Calculated properties

## ordered Si0.5Ge0.25Sn0.25 (space group #160), (11-20) surface plane, H-capped slab of thickness 10.3 Å
DFT-PBE results
electron affinity (EA): 3.58 eV